We ran r2SCAN on tetragonal Co9 V2 Zn1 (P4/mmm, no. 123) and found that its V atomic magnetic moment μ(V) is -1.25 μB and its Zn atomic magnetic moment μ(Zn) is -0.05 μB.
When monoclinic Ca1 Fe1 La2 O6 (C2/m, no. 12) is calculated with r2SCAN+U shifted to the HSE06 gap, the n (λ = 589 nm, E at 49° to a) is 2.15, the index of refraction at 589 nm for light polarized almost perpendicular to the ac-plane is 2.39 and the principal refractive index at 589 nm (axis inclined 18° to c) is 2.48.
When monoclinic Ga4 La3 Ru2 (C2/m, no. 12) is calculated with r2SCAN, the L* is 77, the CIELAB a* is 2, the color parameter b* is 0.00 and the CIELAB chroma C* is 2.
When Au4GeP10 (R3m) is calculated with r2SCAN, the ρλ along the worst axis is 85.3 ×10⁻¹⁶ Ω m².
We ran r2SCAN+U on Rb4NiF6 (R-3c) and found that its m<sub>e</sub>* (∥ ab) is 0.97 m0 and its electron effective mass m<sub>e</sub>* along the c direction is 0.98 m0.
When NaPbPdO4 (C2/c) is calculated with r2SCAN shifted to the HSE06 gap, the theoretical offset of the absorption onset above the band gap is 0.32 eV, the energy at which direct absorption first reaches 10 per micrometre is 2.20 eV, the coefficient of direct absorption for 589 nm light is 3.9 per μm and the η<sub>max</sub> of an ideal 0.5 μm thick solar cell (direct transitions only) is 18.7 %.
When tetragonal Cu2 Mg1 O4 (I4<sub>1</sub>/a, no. 88) is calculated with r2SCAN, the C<sub>11</sub> is 248 GPa, the C<sub>12</sub> is 74.6 GPa, the C<sub>13</sub> is 92.4 GPa, the C<sub>33</sub> is 294 GPa, the C<sub>44</sub> is 71.0 GPa and the C<sub>66</sub> is 51.3 GPa.
We ran r2SCAN+rVV10 on HfGeCl6 (P-31c) and found that its mean atomic volume is 26.7 A^3/atom.
When rhombohedral Li<sub>3</sub>CmSe<sub>3</sub> (R-3, no. 148) is calculated with r2SCAN, the Cm 6d electron count per atom (filled states) is 1.9, the Cm 5f electron count per atom (filled states) is 7.2, the center of gravity of occupied Cm 5f states relative to the valence band edge E<sub>v</sub> is -2.41 eV, the per-atom electron population of the occupied Se(4p) states is 5.0 and the VBM-referenced center of mass of the occupied Se 4p partial DOS is -1.53 eV.
When tetragonal Ag1 As1 Li2 Se4 (I-4, no. 82) is calculated with r2SCAN+rVV10, the mean atomic volume is 24.3 A^3/atom.
We ran r2SCAN on orthorhombic Al1 Pd1 Sr1 Zn2 (Imm2, no. 44) and found that its bare plasma frequency ω<sub>pl</sub> is 5.36 eV, its v<sub>F</sub>,rms is 6.71 ×10⁵ m/s, its resistivity–mean free path product (ρλ) is 12.8 ×10⁻¹⁶ Ω m², its smallest principal plasma frequency is 3.93 eV, its ω<sub>p</sub>,max is 6.39 eV and its figure of merit ρλ along the optimal transport axis is 9.14 ×10⁻¹⁶ Ω m².
We ran r2SCAN on Sc3Au2Zn2 (Cmmm) and found that its G is 39.5 GPa, its modulus of elasticity is 104 GPa, its Poisson ratio is 0.32, its crystal density is 8.56 g/cc, its incompressibility K is 96.9 GPa and its elastic anisotropy index Aᵁ is 0.54.
When orthorhombic Mo1 Rh2 V5 (Amm2, no. 38) is calculated with r2SCAN (remark: metallic, and in good metals electrons carry most of the heat), the K/μ is 2.25, the v<sub>l</sub> is 6.24 km s⁻¹, the transverse wave speed c<sub>T</sub> is 3.30 km s⁻¹, the mean sound speed is 3.68 km s⁻¹, the Θ<sub>D</sub> is 460 K and the minimum lattice thermal conductivity is 1.3 W m-1 K-1.
When tetragonal Mg4 Y5 Zr1 (P4/mmm, no. 123) is calculated with r2SCAN, the mean atomic volume is 27.9 A^3/atom.
When D022-TiGa<sub>3</sub> is calculated with r2SCAN, the unscreened free-carrier plasma energy ħω_p is 4.82 eV, the lowest of the three principal unscreened plasma energies is 4.49 eV, the energy of the lowest-lying plasmon is 15.35 eV, the α<sub>s</sub> (opaque sample) is 46 %, the light transmittance τ<sub>v</sub> of a 10 nm layer is 15 % and the hyperbolic bandwidth is 0.00 eV.
When trigonal Br2 Pb2 Te1 (P-3m1, no. 164) is calculated with r2SCAN+rVV10, the effective mass of holes in the a–b plane is 0.73 m0 and the c-axis hole effective mass is 1.9 m0.
When KSbBr2F4 (P42/m) is calculated with HSE06, the theoretical band gap E<sub>g</sub> is 4.12 eV.
We ran r2SCAN on hexagonal Cu1 Ga1 Ti1 (P-6m2, no. 187) and found that its 450 nm reflectance is 45 %, its 550 nm reflectance is 47 %, its 633 nm reflectance is 50 % and its 650 nm reflectance is 51 %.
When SrAu2(SO4)4 (Fddd) is calculated with r2SCAN, the crystal density is 3.86 g/cc.
We ran r2SCAN shifted to the HSE06 gap on monoclinic Au1 F6 Zn1 (P2<sub>1</sub>/c, no. 14) and found that its theoretical offset of the absorption onset above the band gap is 0.19 eV, its energy at which direct absorption first reaches 10 per micrometre is 2.41 eV, its coefficient of direct absorption for 589 nm light is 0.00 per μm and its η<sub>max</sub> of an ideal 0.5 μm thick solar cell (direct transitions only) is 14.7 %.
When cubic Cu1 In1 Ir1 Zr1 (F-43m, no. 216) is calculated with r2SCAN, the density of states at the Fermi level with spin-orbit coupling is 0.67 per eV per atom.
When triclinic N2 O1 Zr2 (P1, no. 1) is calculated with r2SCAN, the bulk modulus B<sub>0</sub> is 212 GPa.
When SrAs2O4 (C2) is calculated with r2SCAN+rVV10, the average Bader charge of Sr is 1.67 e, the average Bader charge of As is 1.75 e and the average Bader charge of O is -1.29 e.
When tetragonal Cl4 Co1 Fe1 (P-42c, no. 112) is calculated with r2SCAN+U+rVV10, the m<sub>e</sub>* (∥ ab) is 8.3 m0 and the electron effective mass m<sub>e</sub>* along the c direction is 5.8 m0.
We ran r2SCAN+rVV10 on cubic Ba6 F1 Ga2 N1 (Fm-3m, no. 225) and found that its d<sub>NN</sub>(Ba–N) is 2.65 Å, its d<sub>NN</sub>(Ba–F) is 2.81 Å and its d<sub>NN</sub>(Ba–Ga) is 3.87 Å.
When orthorhombic La1 S4 Y3 (Cmmm, no. 65) is calculated with r2SCAN, the unscreened free-carrier plasma energy ħω_p is 6.01 eV, the lowest of the three principal unscreened plasma energies is 5.89 eV, the energy of the lowest-lying plasmon is 3.02 eV, the photon-energy span of the clear window above the plasmon is 0.00 eV, the plasmonic quality factor −ε<sub>1</sub>/ε<sub>2</sub> at 633 nm is 2.6 and the α<sub>s</sub> (opaque sample) is 26 %.
When orthorhombic Co4 K1 O12 P3 (Pnnm, no. 58) is calculated with HSE06, the highest Co on-site moment magnitude within atom-centered spheres is 2.62 μB.
We ran r2SCAN on hexagonal Si6 Sr1 Y2 (P6/mmm, no. 191) and found that its real permittivity ε′ at 633 nm is -17 and its imaginary part of the dielectric constant at a wavelength of 633 nm is 16.
We ran r2SCAN on tetragonal Co2 In1 Sb1 Ta2 (I-42d, no. 122) and found that its theoretical minimum direct band gap is 1.00 eV and its theoretical band gap with SOC is 0.94 eV.
When monoclinic C<sub>10</sub>H<sub>18</sub>F<sub>6</sub>N<sub>4</sub>Si (P2<sub>1</sub>/c, no. 14) is calculated with r2SCAN+rVV10, the average Bader charge of N is -1.33 e, the average Bader charge of H is 0.13 e, the average Bader charge of Si is 3.41 e, the average Bader charge of C is 0.48 e and the average Bader charge of F is -0.88 e.
We ran r2SCAN+rVV10 on YZrBi (I4/mmm) and found that its density of states at the Fermi level with spin-orbit coupling is 0.81 per eV per atom.
We ran r2SCAN on orthorhombic Dy1 Zn2 (Imma, no. 74) and found that its average Bader volume per Dy atom is 17.9 Å^3 and its average Bader volume per Zn atom is 20.3 Å^3.